CH3CH2CHC on the Al-terminated (10-11) surface of Ni2Al3 / optB88-vdW//rev-vdW-DF2 (remark: the same calculation in rev-vdW-DF2 missed its lab check) / formation energy (against CH4(g) and H2(g)) 2.64 eV
Sr-doped polar orthorhombic Hf0.5Zr0.5O2 (Pca2₁) with Sr on 3.12% of cation sites and charge-compensating vacancies on 1.56% of O sites, (001)-oriented film at -2% epitaxial strain, biaxial, one Zr16Hf15SrO63 special quasirandom structure, uniform switching in which polar layers become spacers and vice versa / DFT-LDA (remark: the same calculation in r2SCAN+rVV10 missed its lab check; real films switch at far lower fields) / intrinsic coercive field from the path's steepest slope (forward) 10.4 MV/cm / intrinsic coercive field from the path's steepest slope (backward) 9.0 MV/cm
alpha-Ga2O3 (R-3c), Zn incorporated on the Ga sublattice (Zn_Ga), 1 × 10^20 defects per cm^3, each with charge +1 and 2 unpaired electrons, no scattering by free carriers, mean over crystal directions / PBEsol (partly with r2SCAN force constants) + T-matrix and Boltzmann transport (remark: the same calculation in r2SCAN missed its lab check on dopants that give free carriers; the defect's scattering is probably a little low; leaves out scattering by the defect's spin or reorientation; the change in the bonds probably reaches beyond the atoms calculated; sensitive to a small gap between the defect's levels) / lattice thermal conductivity at 200 K 22.9 W/(m K) / lattice thermal conductivity at 400 K 10.3 W/(m K) / lattice thermal conductivity at 600 K 6.81 W/(m K)
polar o-phase (Pca21) Hf0.5Zr0.5O2 containing uncompensated O vacancies at a site concentration of 1.56%, Hf16Zr16O63 SQS supercell, one configuration, matched to the polar phase's (111) plane at -2% biaxial strain, own lowest-energy orientation / DFT-LDA (remark: not checked against measurements) / theoretical band gap (counting any defect levels) 1.35 eV
In-Ga-Zn oxide (amorphous, 2:1:3 metal atomic ratio), In atom (neighbours O at 2.10, 2.13, 2.15, 2.17 and 2.21 Å; nearest metal In at 3.20 Å; 4.49 Å from the defect) at an O vacancy with one H 2.9 Å away (charge 0; as H on metal; the missing O was bonded to 3 In; the metals nearest to the vacant site are In at 2.1 Å, In at 2.5 Å, In at 2.6 Å, Ga at 2.7 Å and Ga at 3.1 Å) / r2SCAN meta-GGA (remark: not checked against measurements; a learned potential made the glass; the structure isn't a minimum in HSE06; it may ionize in a larger cell; this method's Ga and In couplings were 30 to 70% too small in two measured radicals; the isotropic part lacks core polarization; this form is never the stable one in HSE06) / isotropic ¹¹⁵In hyperfine coupling 146 MHz / principal ¹¹⁵In hyperfine value (smallest in size) 145 MHz / principal ¹¹⁵In hyperfine value (middle in size) 146 MHz / principal ¹¹⁵In hyperfine value (largest in size) 147 MHz
16-formula-unit anatase TiO2 cell containing 1 W_Ti and 2 N_O, lowest-energy arrangement found, σ = 0, space group Pm, anatase reference axes with a ≤ b, monodomain at 0 K, constant strain / DFT (PBEsol) (remark: the same calculation in r2SCAN+rVV10 missed its lab check) / mean static permittivity 52.5 / static permittivity along a 59.4 / static permittivity along b 68.6 / static permittivity along c 29.5
clean Al0.25Ga0.75N(0001) with N adatoms, reaction 2 N (adatoms) → N2(g) (desorption of a group V dimer) at two adatoms in neighbouring hollows (bare N and bare N), not counting the cost of moving one adatom there from the 2×2 pattern, 1.04 nm² cell / r2SCAN+rVV10 (remark: one random arrangement of the alloy) / zero-point correction to the reaction energy (to the separated products) -0.09 eV
S diffusion along the (11-22)[1-100] symmetric tilt grain boundary in hcp Ru / DFT (PBEsol) (remark: the same calculation in r2SCAN missed its lab check) / activation energy including any defect formation (along [1-100]) 2.93 eV / activation energy including any defect formation (along [11-2-3]) 2.27 eV / activation energy in the easiest direction minus the bulk's -0.96 eV / activation energy in the easiest direction minus the bulk's, plus the segregation energy -1.84 eV
sapphire (Al2O3), Nb incorporated on the Al sublattice (Nb_Al), spin-polarized, total moment 1 μB at charge state +1 and 2 μB at charge state 0 / HSE06 hybrid DFT / transition level above valence band (+1/0) 4.73 eV / transition level below conduction band (+1/0) 3.38 eV
gallium phosphide GaP (F-43m), P primary knock-on atom (PKA), single 42.8 eV recoil along [-0.2 -1 -0.57] in a 144-atom cell at 0 K, 4-fold Ga coordination, launched 29° from the vector to a bonded neighbour, initial line of flight passing 1.1 Å from the Ga atom 2.1 Å ahead / r2SCAN molecular dynamics / number of vacant Ga sites left 0.00 / number of vacant P sites left 1 / number of atoms left out of place (interstitial, shifted or on another element's site) 3 / number of atoms that took a like atom's site 0.00 / final distance of the struck atom from its site 4.2 Å
hydroxylated hexagonal La2O3(0001) surface at a coverage of 10.0 OH nm⁻², C atom (in C4H13HfN2O; bonded to 3 H and N; one of 4 alike) of the adsorbed product of the step O-Hf(NMe2)3* + H2O → O-Hf(NMe2)2(OH)* + HNMe2 (earlier: Hf(NMe2)4 binds at O-H and loses NMe2 as HNMe2), surface concentration Γ = 0.83 nm⁻² / r2SCAN on r2SCAN+rVV10 geometries (remark: one of several forms of this termination; the surface is metastable, as it has a lower form; the product may have lower forms; a little less sure, as it converged slowly) / Bader charge of C (with the core hole, counting its charge) -0.76 e / adsorbate's gain of Bader electrons with the core hole (which overstates the charge transfer) 0.12
Zn adatom on a free-standing 1H-MoTe2 monolayer with a V_Te2 column vacancy (top and bottom Te of the same column missing) / rev-vdW-DF2 on r2SCAN+rVV10 geometries (remark: not checked against measurements; the path didn't fully converge; may not be converged; assumes that the spin changes freely; leaving the opening costs more; at its deepest site the atom has taken the place of one Mo, which it pushed off) / barrier to pass through the sheet from its deepest site 0.72 eV